two-atom system of uncharged Cr and La in free space, lowest electronic state found, spin-unrestricted by scalar-relativistic LDA (remark: unlike r2SCAN's) → number of spin-up minus spin-down electrons with the atoms 0.4 Å apart 3
two-atom system of uncharged Zn and Ag in free space, lowest electronic state found, spin-unrestricted by scalar-relativistic PBE0 (remark: unlike r2SCAN's) → number of spin-up minus spin-down electrons with the atoms 0.5 Å apart 1